Simulation summary

At the Meep, on r²SCAN level, PrRe2Al2C (P4/mmm, #123) (gap: HSE06, wavelength: 300, period: 100, width: 30, height: 150) shows a WGP extinction ratio at λ = 300 nm of 28.1 dB and a WGP transmittance T at λ = 300 nm of 55 %.